Calculated properties

PtYAs (P6_3/mmc) by r2SCAN -> shear modulus 43 GPa, Young's modulus 114 GPa
RhGaFeCuO5 (P3m1) by r2SCAN+U+rVV10 -> shear modulus 55 GPa, Young's modulus 153 GPa
Cu2LaO3 (Cmmm) by r2SCAN+U -> shear modulus 36 GPa, Young's modulus 99 GPa
Mn5SiO12 (Cmmm) by r2SCAN -> shear modulus 134 GPa, Young's modulus 345 GPa
CrV3Zr4As4 (P2_1/m) by r2SCAN -> shear modulus 90 GPa, Young's modulus 222 GPa
Ba2LaTi3H3O6 (P-3m1) by r2SCAN -> shear modulus 63 GPa, Young's modulus 162 GPa
RuTi3O8 (Immm) by r2SCAN -> shear modulus 110 GPa, Young's modulus 286 GPa
CoFeO(PO4) (Pnma) by r2SCAN+U -> shear modulus 55 GPa, Young's modulus 147 GPa
Ba14Rb6P6SI14 (P-3) by r2SCAN -> shear modulus 12 GPa, Young's modulus 29 GPa
VMnLiO4 (Pnma) by r2SCAN+U+rVV10 -> shear modulus 38.5 GPa, Young's modulus 100 GPa
Ni9TiSi2 (P4/mmm) by r2SCAN -> shear modulus 108 GPa, Young's modulus 280 GPa
ZnGeSb2 (Pmma) by r2SCAN+rVV10 -> shear modulus 28 GPa, Young's modulus 73 GPa
Al2Co20MnB7 (Fm-3m) by r2SCAN -> shear modulus 117 GPa, Young's modulus 301 GPa
CuMoF5 (C2/c) by r2SCAN+U -> shear modulus 26 GPa, Young's modulus 67 GPa
PdMgCa4Si2 (I4/mcm) by PBEsol -> shear modulus 31 GPa, Young's modulus 76 GPa
Be3ScN3 (P63/mmc) by r2SCAN -> shear modulus 176 GPa, Young's modulus 414 GPa
FeCoLi4S4 (P1) by r2SCAN -> shear modulus 25 GPa, Young's modulus 64 GPa
V3Al2O6 (C2/m) by r2SCAN+U -> shear modulus 124 GPa, Young's modulus 303 GPa
Ga3Pd4Ca (P6_3/mmc) by r2SCAN -> shear modulus 35 GPa, Young's modulus 94 GPa
ordered Zr0.75Ti0.25B2 (Pmmm) by r2SCAN -> shear modulus 239 GPa, Young's modulus 542 GPa
NiCO3·5H2O (P1) by r2SCAN+rVV10 -> shear modulus 16 GPa, Young's modulus 42 GPa
Sb2O5 (C2/c) by r2SCAN -> shear modulus 89 GPa, Young's modulus 224 GPa
Ti4Cr2InGe (P-4m2) by r2SCAN -> shear modulus 56 GPa, Young's modulus 142 GPa
Al3V12C8 (P6_3/mcm) by r2SCAN -> shear modulus 160 GPa, Young's modulus 383 GPa
Ca8La4Ni3Ti6N18 (C2/m) by r2SCAN -> shear modulus 42 GPa, Young's modulus 112 GPa
Fe3MoO6 (R3) by r2SCAN+U -> shear modulus 83 GPa, Young's modulus 221 GPa
Mn3Ir4Ga (P-6m2) by r2SCAN -> shear modulus 110 GPa, Young's modulus 281 GPa
U3Si (I4/mmm) by PBEsol -> shear modulus 77 GPa, Young's modulus 198 GPa [observed: U3Si (D0c type, I4/mcm): Young's modulus 153.96 GPa]
Co2Pd14S7 (Fmm2) by r2SCAN -> shear modulus 38 GPa, Young's modulus 105 GPa
Nb4BiSe (P4mm) by r2SCAN -> shear modulus 26.5 GPa, Young's modulus 68.6 GPa
FeBe3 (Pmmn) by r2SCAN -> shear modulus 133 GPa, Young's modulus 284 GPa
SiBAsO6 (P1) by r2SCAN+rVV10 -> shear modulus 56 GPa, Young's modulus 133 GPa